First-principles data

Formula & Symmetry & experiment & Functional & Result \\
\hline
L12 ScIn3 & - & - & DFT-r2SCAN & ρ_calc 7.14 g/cm^3; E_coh 3.20 eV per atom; density of states at the Fermi energy 0.518 per eV per atom \\
GdAsO3 & P2_1/c, No. 14 & - & DFT-r2SCAN & ρ_calc 7.17 g/cm^3; energy relative to the most stable decomposition products 43 meV atom⁻¹; E_coh 5.63 eV per atom \\
Magnéli phase V4O7 & - & cohesive energy = 6.0567 eV per atom (triclinic, 0 K) & DFT-r2SCAN & ρ_calc 4.76 g/cm^3; energy relative to the most stable decomposition products -4 meV atom⁻¹; E_coh 6.18 eV per atom; density of states at the Fermi energy 0.33 per eV per atom \\
Sm2PtGe2 & C2/m, No. 12 & - & DFT-r2SCAN & ρ_calc 9.72 g/cm^3; energy relative to the most stable decomposition products 17 meV atom⁻¹; density of states at the Fermi energy 0.52 per eV per atom \\
Ga2PbTe & I-42d, No. 122 & - & r2SCAN+rVV10 & ρ_calc 6.38 g/cm^3; energy relative to the most stable decomposition products 185 meV atom⁻¹; E_coh 2.98 eV per atom; density of states at the Fermi energy 0.00 per eV per atom \\
Ba4Zr3O10 & I4/mmm, No. 139 & - & DFT-r2SCAN & ρ_calc 6.10 g/cm^3; energy relative to the most stable decomposition products 0 meV atom⁻¹; E_coh 6.66 eV per atom \\
Mn3FeGe2 & Ibam, No. 72 & - & DFT-r2SCAN & ρ_calc 6.95 g/cm^3; energy relative to the most stable decomposition products 8 meV atom⁻¹; E_coh 3.85 eV per atom; density of states at the Fermi energy 0.70 per eV per atom \\
Li3Ga(BO3)2 & P-1, No. 2 & - & DFT-r2SCAN & ρ_calc 2.97 g/cm^3; energy relative to the most stable decomposition products 14 meV atom⁻¹; E_coh 5.52 eV per atom \\
Gd3Ni8Sn4 & P63mc & - & DFT-r2SCAN & ρ_calc 9.28 g/cm^3; energy relative to the most stable decomposition products 3 meV atom⁻¹; E_coh 4.60 eV per atom; density of states at the Fermi energy 0.85 per eV per atom \\
Th2TcAl3 & P63/mmc & - & DFT-r2SCAN & ρ_calc 8.64 g/cm^3; energy relative to the most stable decomposition products -11 meV atom⁻¹; E_coh 5.30 eV per atom; density of states at the Fermi energy 0.55 per eV per atom \\
beta-TeO3 & - & density = 5.07 g/cm³ & DFT-r2SCAN & ρ_calc 6.32 g/cm^3; energy relative to the most stable decomposition products -52 meV atom⁻¹; E_coh 3.63 eV per atom \\
LiSrCl3 & R3c, No. 161 & - & DFT-r2SCAN & ρ_calc 2.70 g/cm^3; E_coh 3.95 eV per atom \\